Simulation summary

At the r2SCAN level, Na2AgF4 (space group P21/c) shows a formation energy from the elements of -2.27 eV/atom.
According to r2SCAN+rVV10, cubic lithium bismuthide has a volume of 18.6 Å³/atom.